First-principles data

tetragonal Au1 Pd2 Zn1 (P4/mmm) by r²SCAN => density ρ 13.10 g/cm3, formation energy ΔE_cp relative to the most competing phases -18 meV per atom, crystal binding energy relative to isolated atoms 3.68 eV atom⁻¹, total density of states (TDOS) at E_F 0.24 per eV per atom
tetragonal B12 Ge3 Li2 (P42/mmc) by r²SCAN => density ρ 3.69 g/cm3, formation energy ΔE_cp relative to the most competing phases 207 meV per atom, crystal binding energy relative to isolated atoms 5.21 eV atom⁻¹, total density of states (TDOS) at E_F 0.01 per eV per atom
orthorhombic Hf1 N2 Ti2 (Immm) by r²SCAN => density ρ 8.16 g/cm3, formation energy ΔE_cp relative to the most competing phases -17 meV per atom, crystal binding energy relative to isolated atoms 6.74 eV atom⁻¹, total density of states (TDOS) at E_F 0.40 per eV per atom
orthorhombic Ac3 Bi4 Th1 (Cmmm) by r²SCAN => density ρ 9.31 g/cm3, formation energy ΔE_cp relative to the most competing phases 0 meV per atom, crystal binding energy relative to isolated atoms 4.36 eV atom⁻¹, total density of states (TDOS) at E_F 0.32 per eV per atom
rock salt ScSe (Fm-3m) by r²SCAN => density ρ 5.06 g/cm3, formation energy ΔE_cp relative to the most competing phases 33 meV per atom, total density of states (TDOS) at E_F 0.59 per eV per atom
monoclinic Fe1 P8 Ru1 (C2) by r²SCAN => density ρ 4.40 g/cm3, formation energy ΔE_cp relative to the most competing phases 25 meV per atom, crystal binding energy relative to isolated atoms 4.22 eV atom⁻¹
Ba2Pb (Fm-3m) by r²SCAN => density ρ 5.24 g/cm3, formation energy ΔE_cp relative to the most competing phases 53 meV per atom, crystal binding energy relative to isolated atoms 2.99 eV atom⁻¹
tetragonal Ge2 Li1 Zr2 (P4/mbm) by r²SCAN => density ρ 6.08 g/cm3, formation energy ΔE_cp relative to the most competing phases 87 meV per atom, crystal binding energy relative to isolated atoms 4.83 eV atom⁻¹, total density of states (TDOS) at E_F 0.27 per eV per atom
rhombohedral Au1 Bi8 Pd3 (R-3) by r2SCAN+rVV10 => density ρ 11.64 g/cm3, formation energy ΔE_cp relative to the most competing phases 18 meV per atom, crystal binding energy relative to isolated atoms 3.28 eV atom⁻¹, total density of states (TDOS) at E_F 0.39 per eV per atom
tetragonal Al4 Ga1 (I4/m) by r²SCAN => density ρ 3.67 g/cm3, formation energy ΔE_cp relative to the most competing phases 46 meV per atom, crystal binding energy relative to isolated atoms 3.40 eV atom⁻¹, total density of states (TDOS) at E_F 0.36 per eV per atom
tetragonal Ag4 Au1 Cu3 Li16 Sb8 (P-4m2) by r2SCAN+rVV10 => density ρ 5.87 g/cm3, formation energy ΔE_cp relative to the most competing phases 20 meV per atom, crystal binding energy relative to isolated atoms 2.90 eV atom⁻¹
hexagonal Au1 Li1 Sb1 (P63/mmc) by PBEsol => density ρ 9.20 g/cm3, formation energy ΔE_cp relative to the most competing phases 98 meV per atom, total density of states (TDOS) at E_F 0.30 per eV per atom
trigonal Ba1 Se2 Sn2 Te1 (P-3m1) by r2SCAN+rVV10 => density ρ 5.79 g/cm3, crystal binding energy relative to isolated atoms 3.85 eV atom⁻¹
Bi2W2O9 (Pbcn) by r²SCAN => density ρ 8.73 g/cm3, formation energy ΔE_cp relative to the most competing phases -4 meV per atom, crystal binding energy relative to isolated atoms 5.54 eV atom⁻¹
CrB-type MnB by revTPSS => density ρ 6.70 g/cm3, total density of states (TDOS) at E_F 0.43 per eV per atom [experimental value: MnB (Pnma): density 6.2 g/cm³ (288 K)]
NaLiCuAsS4 (I-4) by r2SCAN+rVV10 => density ρ 3.03 g/cm3, crystal binding energy relative to isolated atoms 3.50 eV atom⁻¹
orthorhombic Bi4 Cl1 I3 O4 (Amm2) by r2SCAN+rVV10 => density ρ 7.75 g/cm3, formation energy ΔE_cp relative to the most competing phases 12 meV per atom, crystal binding energy relative to isolated atoms 3.46 eV atom⁻¹
tetragonal Ge2 Ru2 Sc1 (I4/mmm) by r²SCAN => density ρ 7.74 g/cm3, formation energy ΔE_cp relative to the most competing phases 75 meV per atom, crystal binding energy relative to isolated atoms 5.42 eV atom⁻¹, total density of states (TDOS) at E_F 0.51 per eV per atom
La4ScGaAl2O12 (R-3) by r²SCAN => density ρ 6.49 g/cm3, formation energy ΔE_cp relative to the most competing phases 19 meV per atom, crystal binding energy relative to isolated atoms 6.69 eV atom⁻¹
monoclinic ZnAs2 by r²SCAN => density ρ 5.11 g/cm3, formation energy ΔE_cp relative to the most competing phases 53 meV per atom, crystal binding energy relative to isolated atoms 2.57 eV atom⁻¹ [experimental value: density 4.94 g/cm³ (monoclinic)]
monoclinic Cu1 Mo1 O4 (C2/m) by r2SCAN+U => density ρ 4.57 g/cm3, formation energy ΔE_cp relative to the most competing phases 26 meV per atom
cubic Si1 Zr1 (Fm-3m) by r²SCAN => density ρ 5.03 g/cm3, crystal binding energy relative to isolated atoms 5.93 eV atom⁻¹, total density of states (TDOS) at E_F 0.197 per eV per atom [experimental value: Si1 Zr1 (FeB type, Pnma): density 5.66 g/cm³]
monoclinic As3 Ge1 Si2 (Cm) by r2SCAN+rVV10 => density ρ 4.20 g/cm3, formation energy ΔE_cp relative to the most competing phases 18 meV per atom, crystal binding energy relative to isolated atoms 3.89 eV atom⁻¹
BaW2N4 (Pmm2), no spin by r²SCAN => density ρ 9.14 g/cm3, crystal binding energy relative to isolated atoms 5.94 eV atom⁻¹, total density of states (TDOS) at E_F 0.163 per eV per atom
trigonal In1 Sb2 (P-3m1) by r²SCAN => density ρ 6.85 g/cm3, formation energy ΔE_cp relative to the most competing phases 177 meV per atom, crystal binding energy relative to isolated atoms 2.49 eV atom⁻¹, total density of states (TDOS) at E_F 0.53 per eV per atom
tetragonal Ag1 Cu1 Ge1 Mg1 Te4 (I-4) by r²SCAN => density ρ 5.36 g/cm3, crystal binding energy relative to isolated atoms 2.99 eV atom⁻¹
orthorhombic Ni2 Pt1 (Immm) by r²SCAN => density ρ 14.04 g/cm3, formation energy ΔE_cp relative to the most competing phases 15 meV per atom, crystal binding energy relative to isolated atoms 5.06 eV atom⁻¹, total density of states (TDOS) at E_F 1.11 per eV per atom
trigonal Ag3 Lu1 Te3 (P-31m) by r2SCAN+rVV10 => density ρ 7.79 g/cm3, crystal binding energy relative to isolated atoms 3.64 eV atom⁻¹
rhombohedral Fe1 Ir1 O2 (R-3m) by r2SCAN+U => density ρ 10.50 g/cm3, formation energy ΔE_cp relative to the most competing phases 256 meV per atom, total density of states (TDOS) at E_F 0.46 per eV per atom
CaCr3O4 (Pm-3n) by r2SCAN+U => density ρ 4.73 g/cm3, formation energy ΔE_cp relative to the most competing phases 109 meV per atom
cubic In5 Sb5 Sn24 (F-43m) by r²SCAN => density ρ 4.85 g/cm3, formation energy ΔE_cp relative to the most competing phases 94 meV per atom, crystal binding energy relative to isolated atoms 3.01 eV atom⁻¹
Hf2ZrN2 (R3m) by r²SCAN => density ρ 11.21 g/cm3, formation energy ΔE_cp relative to the most competing phases 12 meV per atom, crystal binding energy relative to isolated atoms 7.20 eV atom⁻¹, total density of states (TDOS) at E_F 0.29 per eV per atom